DFT results

hydroxylated α-cristobalite SiO2(101) (single silanols, 4.9 OH/nm²), band of the rock of CH3 bonded to N (the 2nd highest in wavenumber of 3 such; 3 modes per cell) at the reacting site after the step O-H* + HfCp(NMe2)3 → O-Hf(NMe2)3* + CpH, computational cell 1.6 nm² in area
functional: GGA-PBEsol
remark: not checked against measurements; the product may have lower forms
per-cell infrared absorption intensity for light polarized normal to the surface: 0.4 km/mol